Computed values

We ran optB86b-vdW on r2SCAN geometries on vacancy-assisted nickel migration in tantalum(IV) carbide [Fm-3m] (substitutional on the Ta site, paired with V_Ta) (remark: not checked against measurements) and found that its vacancy–solute binding energy, positive for attraction is -0.10 eV.